r2SCAN+rVV10 predicts that Cu2PF [P1] has a magnetic moment of 0.00 μB/atom.

r2SCAN+rVV10 gives Al<sub>2</sub>HfS<sub>5</sub> (aluminum hafnium sulfide) [C2/m] a magnetic moment of 0.00 μB/atom.